First-principles data

When beta-quartz GeO2 is calculated with PBE+D2, the theoretical bandgap is 3.04 eV. Experimentally, GeO2 (rutile, P42/mnm) has a band gap of 4.68 eV. We ran DFT (PBEsol) on WNbCN (space group No. 25) and found that its theoretical bandgap is 0.00 eV.